DFT results

DFT-PBEsol predicts that KNaAg2C4N4 (P2/m) (at 4 gigapascals) has a maximum first-shell bond length around silver of 2.007 angstrom and a (V − V_0)/V_0 of -22.98 %.